Computed values

(001) VNb2C2 surface (C2/m), 16.5 Å film by v2-sregTM → work function 3.39 eV
Sn2Cu2InYS6 (C2) by r²SCAN → volume 21.5 Å³ per atom
(11-20) Hg3CdSe2Te2 surface (R3m), 6.7 Å film by r²SCAN → electron affinity 4.21 eV
MgRuGa (I4mm), (110) surface, 6.7 Å film by r²SCAN → density of states within about 0.2 eV of the Fermi level 0.562 states/eV per atom